## Ba2 Hf2 O7 Sr1 (I4/mmm, #139)
r2SCAN meta-GGA results
electron effective mass: 1.20 m0

## Pt1 Rh1 Sr1 (Imma, #74)
r2SCAN meta-GGA results
bandwidth of hyperbolic dispersion: 0.00 eV
absorptive part ε_2 of the interband dielectric function averaged from 800 to 2500 nm: 44